Calculated properties

Hf$_2$Ti$_3$O$_{10}$ (space group R$\bar{3}$m, rhombohedral)
functional: RPBE
remark: doubtful
electron effective mass: 1.80 mₑ

perovskite BaSnO$_3$, -1% uniaxial strain parallel to [001]
functional: GLLB-SC
electron effective mass: 0.21 mₑ
lab value: BaSnO3 (cubic perovskite, Pm-3m): electron mass 0.36 m_e (film, 7.6e+20 carriers per cm³, degenerate n-type, raised by nonparabolicity)

WO3 (space group Cmcm), +3.6% uniaxial strain along [001]
functional: r2SCAN meta-GGA
electron effective mass: 0.33 mₑ
lab value: unstrained WO3 (P21/c): electron mass 0.9 m_e (298 K, approximate value)

SnTe, 2D form
functional: DFT (PBE)
remark: doubtful
electron effective mass: 0.14 mₑ